compound, symmetry, case, method, remark, result
Li2SnN2, P-3m1, "neutral Sn-site vacancy, 45-atom cell, from the pure elements", DFT (PBE), doubtful: it includes the strain energy of another functional's geometry, formation energy 6.00 eV
GeSi2, Cm, "P substituting for Si (site 5 of 8), 12.5% P", r2SCAN meta-GGA, -, calculated gap between filled and empty levels 0.000 eV
GaAlSbAs, R3m, "(11-20) slab, 6.3 Å film", r²SCAN+D3(BJ), -, ionization energy 5.17 eV
Sr2TiSnO6, I4/m, -, rigid-ion Morse (force field), doubtful, volume 12.7 Å³/atom
iridium (Ir), -, "(110) slab, 4.1 Å film", DFT (PBE), -, density of states within about 0.2 eV of the Fermi level 1.635 states/eV per atom
Pt4GeSi, C2/m, "(010) surface, 6.0 Å film", PET-OMAD-S (machine-learned potential), -, surface energy 1.64 J/m2
MoNbAs2, P-3m1, "(10-10) slab, 11.5 Å film", RPBE, -, density of states within about 0.2 eV of the Fermi level 0.555 states/eV per atom
L21 Co2MnGa, -, "neutral Mn antisite on the Ga site, 32-atom cell", DFT (PBEsol), -, density of states within about 0.4 eV of the Fermi level 0.686 states/eV per atom; spin polarisation near the Fermi level 57.67 %; net spin moment of the cell 36.25 μB; largest spin moment on one atom 2.889 μB